Computed values

## the gas-phase dissociation SnMe3Br → SnMe3 + Br
ωB97M-V//ωB97X-D3(BJ) results
remark: not checked against measurements
bond dissociation energy at 0 K: 3.65 eV

## a single C adatom on bare TiN(111), ending in Ti
rev-vdW-DF2 results
remark: the program warned about an electronic state
distance to the nearest Ti atom (at its lowest site): 1.99 Å
height above the clean surface's outermost atom (at its lowest site): 1.20 Å
Bader charge (at its lowest site): -1.46 e
magnitude of its Hirshfeld spin moment (at its lowest site): 0.01 μB